Simulation summary

A nanosheet of orthorhombic TaMoS4 (Pmma, No. 51) (number of layers: 3) was studied in HSE06+D3(BJ), where its work function Φ equals 6.21 eV.

A sheet of ScSe2 (P-1) (2 layers) was studied in DFT (LDA), where its electron effective mass m* equals 0.81 m_e.

Within DFT-PBEsol, the (010) surface plane of orthorhombic CdHg4S2Se3 (Imm2, No. 44) (film thickness 8.5 Å) is found to have an ionization energy of 5.44 eV.

Within r2SCAN+D3(BJ), a nanosheet of rhombohedral In3Se4 (R-3m, No. 166) (number of layers: 2) (remark: doubtful) is found to have an energy of cleavage of 0.30 J m⁻².